DFT results

Calculations on Pt substituting for Si in β-Si3N4 (charge -3, spin 1/2, about C1 symmetry, nucleus: N with 3 Si at 1.70 to 1.82 Å, 3.02 Å from the atom with the most spin) with PBEsol on HSE06 geometries yield a ¹⁴N Fermi contact hyperfine constant of 4.12 MHz, an axial part b of the ¹⁴N hyperfine interaction (A∥ = a_iso + 2b) of 0.61 MHz, a ¹⁴N NQCC of -1.88 MHz and a Voronoi spin population of the atom of 0.013 electrons.
Calculations on a defect pair of a vacancy on the Ga sublattice and F substituting for N in wurtzite GaN (space group P6_3mc) (charge +1, spin 1, about Cs symmetry, nucleus: N with 3 Ga at 1.92 to 1.93 Å, with the most spin, mean of 2 alike) with PBEsol on HSE06 geometries (remark: the ground state is unsure) yield a ¹⁴N Fermi contact hyperfine constant of 11.8 MHz, an axial part b of the ¹⁴N hyperfine interaction (A∥ = a_iso + 2b) of 14.4 MHz, a ¹⁴N NQCC of 2.48 MHz and a Voronoi spin population of the atom of 0.642 electrons.